Simulation summary

CuIn₂P in Cmcm | GGA-PBEsol | formation energy from the elements: 0.02 eV atom⁻¹